[DFT (PBEsol)] MoW5Nb4 (101) surface in P4/mmm, 12.5 Å thick film: electron work function = 3.76 eV